First-principles data

According to r²SCAN, ordered In₀.₈Al₀.₂As [I4̄m2, tetragonal] (remark: without LO-TO splitting) has a highest zone-center phonon frequency of 346 cm-1.
At the r2SCAN-L level, ScAu₅ [P4/mmm, tetragonal] shows a density of states within about 0.2 eV of the Fermi level of 0.380 states/eV per atom.
At the vdW-DF3-opt1 level, ZrNb2Mo [P4/mmm] shows a volume of 18.0 Å³/atom.
At the MACE-MPA-0 (machine-learned potential) level, SrAg₂Se₂ [P3̄m1, trigonal] (remark: without LO-TO splitting) shows a highest zone-center phonon frequency of 152 cm-1.
According to PET-OMAD-S (machine-learned potential), Li₂Be₂PBi [P4mm, tetragonal] has a formation energy of -0.27 eV/atom.
At the PET-OMat-S (machine-learned potential) level, Ga₂SnTe [I4̄2d, tetragonal] shows a volume of 31.4 Å³/atom.
At the HSE level, Cu₃SbTe₂S₂ [Cmm2, orthorhombic] shows a formation energy of -0.19 eV/atom.
At the PET-OMat-S (machine-learned potential) level, Y₂Sc₂Se₃S [Pm, monoclinic] (-2% biaxial strain in the (001) plane) shows an energy relative to the unstrained cell of 6.852 meV/atom and a mean in-plane stress, positive in tension of -2.491 GPa.